DFT results

HgHI (P1), sheet, 1-layer slab | rev-vdW-DF2 | calculated band gap: 1.7 eV